First-principles data

Task: estimate the r2SCAN+rVV10 result for BaMg2Sb2 [P-3m1, #164].
Answer: formation energy -1.0 eV/atom

Q: What does r²SCAN give for MgBeO2 [Pna21, #33]?
A: The bulk modulus is 167 GPa.

In the lab, MnHg (Pm-3m) shows an ordered moment of 3.9 μB (for Mn, neutron diffraction).
Q: What does r²SCAN give for CsCl-type MnHg [Pm-3m, #221]?
A: The largest atomic moment is 4.25 μB, the magnetisation is 0.00 T, the size of the spin polarisation at Fermi level is 0.0 % and the lead of parallel spins over the best other order is -56 meV per magnetic atom.

Q: What does r²SCAN give for cubic Ba2BiTaO6 [Fm-3m]?
A: The volume is 16 Å³/atom.